DFT results

Q: What does HSE06 give for a zinc atom occupying a hafnium lattice site in HZO (HfZrO4) (Pc) (μ_tot(q = -1) = 1 μB, μ_tot(q = -2) = 0 μB) (remark: one charge is never the lowest (negative U); the carrier changes its orbital on the way; such barriers missed their lab check, and real ones can be far lower)?
A: The classical barrier for electron capture at charge state -1 (configuration-coordinate diagram) is 2.07 eV and the electron capture barrier from Marcus theory (initial charge state -1) is 2.36 eV.

Task: estimate the HSE06 result for an osmium atom occupying a titanium lattice site in rutile titania (P42/mnm) (μ_tot(q = +2) = 2 μB, μ_tot(q = +1) = 3 μB) (remark: depends on the cell's size; such barriers missed their lab check, and real ones can be far lower).
Answer: classical barrier for electron capture at charge state +2 (configuration-coordinate diagram) 0.42 eV and electron capture barrier from Marcus theory (initial charge state +2) 0.49 eV

Q: What does r²SCAN give for a magnesium atom occupying a gallium lattice site paired with a gallium vacancy in hexagonal gallium(III) nitride (net magnetization 2 μB (q = 0), 3 μB (q = -1), metastable geometry for q = 0) (remark: may be a broken-symmetry spin state; the spin is unsure; from an extrapolated curve; such barriers missed their lab check, and real ones can be far lower)?
A: The hole capture barrier E_b (classical, CCD, initial charge state q = -1) is 0.01 eV.

Q: What does DD-r2SCAN give for substitutional germanium paired with a carbon interstitial in silicon-I (μ_tot(q = +1) = 1 μB, μ_tot(q = 0) = 0 μB) (remark: from an extrapolated curve; such barriers missed their lab check, and real ones can be far lower)?
A: The hole capture barrier E_b (classical, CCD, initial charge state q = 0) is 0.16 eV.